{"formula": "La2IrPtZn", "sg": "P4/nmm", "xc": "r2SCAN", "shear modulus [GPa]": 24.8, "Young's modulus [GPa]": 67.2, "Poisson ratio": 0.35, "density [g/cm³]": 10.2, "hydrostatic bulk modulus [GPa]": 75.7, "universal anisotropy index": 0.05}
{"formula": "Co3FeO8", "sg": "Cc", "xc": "HSE06", "calculated band gap [eV]": 1.0}
{"formula": "tetragonal Sn4TeSe4", "sg": "I4/m", "xc": "r2SCAN+rVV10", "interband ε2 (3 eV)": 15, "interband ε2 (5 eV)": 5.6}
{"formula": "La3YNi8", "sg": "R3m", "xc": "r2SCAN", "unscreened plasma energy of free electrons [eV]": 3.04, "least unscreened plasma energy over polarisations [eV]": 2.95, "lowest plasmon [eV]": 12.87, "sunlight absorbed by an opaque piece [%]": 39, "daylight through a 10 nm film [%]": 17, "width of hyperbolic range [eV]": 0.00}
{"formula": "tetragonal HfTiGe2Sb2", "sg": "P4mm", "xc": "r2SCAN", "mean Bader charge (Hf) [e]": 1.49, "mean Bader charge (Ti) [e]": 1.30, "mean Bader charge (Ge) [e]": -0.61, "mean Bader charge (Sb) [e]": -0.78}
{"formula": "tetragonal LaMnSi", "sg": "P4/nmm", "xc": "r2SCAN", "plasma frequency [eV]": 1.17, "rms Fermi velocity [×10⁵ m/s]": 1.96, "resistivity times mean free path [×10⁻¹⁶ Ω m²]": 78.3, "lowest plasma frequency [eV]": 1.03, "highest plasma frequency [eV]": 1.24, "resistivity times mean free path along best axis [×10⁻¹⁶ Ω m²]": 73.5}
{"formula": "tetragonal Ba2YPt4Sn3", "sg": "P-4m2", "xc": "r2SCAN", "states at the Fermi level per eV per atom of its element (Ba 5d)": 0.49, "states at the Fermi level per eV per atom of its element (Y 4d)": 0.52, "states at the Fermi level per eV per atom of its element (Pt 5d)": 0.23, "states at the Fermi level per eV per atom of its element (Sn 5s)": 0.041, "states at the Fermi level per eV per atom of its element (Sn 5p)": 0.53}
{"formula": "Cs2HfBi2", "sg": "Ibam", "xc": "r2SCAN shifted to the HSE06 gap with spin–orbit coupling", "calculated onset above band gap [eV]": 0.21, "onset of direct absorption at 10 per μm [eV]": 1.13, "direct absorption at 589 nm [per μm]": 13, "efficiency of an ideal solar cell 0.5 μm thick by direct absorption [%]": 14.7}
{"formula": "hexagonal AuInO2", "sg": "P63/mmc", "xc": "HSE06", "calculated least direct gap [eV]": 2.47, "calculated band gap with spin-orbit coupling [eV]": 0.96, "calculated least direct gap with spin-orbit coupling [eV]": 2.27}
{"formula": "hexagonal BaCuSb", "sg": "P-6m2", "xc": "r2SCAN+rVV10", "bulk over shear modulus": 1.56, "longitudinal sound speed [km/s]": 3.91, "transverse sound speed [km/s]": 2.30, "mean sound speed [km/s]": 2.55, "Debye temperature [K]": 248, "minimum lattice thermal conductivity [W/(m K)]": 0.50}
{"formula": "C11H18N2O2", "sg": "P-1", "xc": "r2SCAN+rVV10", "energy of formation [eV/atom]": -0.3}
{"formula": "Y2Rh4SnGe3", "sg": "P-4m2", "xc": "r2SCAN", "volume [Å³/atom]": 18}
{"formula": "CsSbCl4F2", "sg": "P42/m", "xc": "r2SCAN+rVV10", "hole mass (in the ab plane) [m_e]": 3.3}
{"formula": "hexagonal Mg4RhPtSi2", "sg": "P-6m2", "xc": "r2SCAN", "mean Bader basin volume (Mg) [Å³]": 6.2, "mean Bader basin volume (Rh) [Å³]": 33.7, "mean Bader basin volume (Pt) [Å³]": 35.3, "mean Bader basin volume (Si) [Å³]": 20.0}
{"formula": "orthorhombic VMn2Rh3", "sg": "Pmmm", "xc": "r2SCAN", "mean Bader basin volume (V) [Å³]": 9.6, "mean Bader basin volume (Mn) [Å³]": 10.6, "mean Bader basin volume (Rh) [Å³]": 17.2}
{"formula": "cubic RuRh3", "sg": "Pm-3m", "xc": "r2SCAN", "volume [Å³/atom]": 14}